Calculated properties

| Formula | Symmetry | Case | Method | Remark | γ_surf [J/m^2] |
|---|---|---|---|---|---|
| Cs2TeCl6 | Fm-3m | (111) surface, 17.4 Å film | DFT (PBEsol) | doubtful: it includes the strain energy of another functional's geometry | 0.11 |
| (010) TaW surface | Cmme | thickness t = 6.9 Å | PET-OMat-S (machine-learned potential) | - | 2.78 |
| (001) rocksalt InN surface | Fm-3m | thickness t = 7.0 Å | SevenNet-0 (machine-learned potential) | - | 0.48 |
| (100) TiVGeSi3 surface | C2 | thickness t = 8.3 Å | DFT (PBE) | - | 1.71 |
| (001) TiGeSi surface | C2/c | thickness t = 8.7 Å | r2SCAN meta-GGA | - | 1.79 |
| (0001) SnO2 surface | P3121 | thickness t = 6.3 Å | DFT (PBEsol) | - | 0.81 |
| (0001) ilmenite-type ZnSnO3 surface | R-3 | thickness t = 9.5 Å | rigid-ion Morse (force field) | - | 0.88 |
| ScAlO3 | C2/m | (100) surface, 10.6 Å film | SevenNet-l3i5 (machine-learned potential) | - | 1.50 |
| Lu2Pd2Pb | P4/mbm | (100) surface, 11.5 Å film | PET-OMat-S (machine-learned potential) | - | 0.96 |
| (11-20) InBNP surface | R3m | thickness t = 5.1 Å | DFT (PBEsol) | doubtful: it includes the strain energy of another functional's geometry | 1.19 |
| La2FeAlO6 | R-3 | (11-20) surface, 5.5 Å film | DFT (PBE) | not the ground state | 0.81 |
| (001) beta-SbO2 surface | C2/c | thickness t = 9.1 Å | DFT (PBEsol) | - | 1.24 |
| ScCoTe | F-43m | (110) surface, 4.3 Å film | DFT (PBEsol) | doubtful: it includes the strain energy of another functional's geometry | 1.32 |
| (100) K4IrO4 surface | I4/m | thickness t = 11.7 Å | PW91 | doubtful: it includes the strain energy of another functional's geometry | 0.55 |
| (11-20) NiCu surface | P-6m2 | thickness t = 6.2 Å | DFT (PBE) | - | 1.94 |
| (110) AlN surface | Fm-3m | thickness t = 4.3 Å | DFT-LDA | doubtful: it includes the strain energy of another functional's geometry | 4.09 |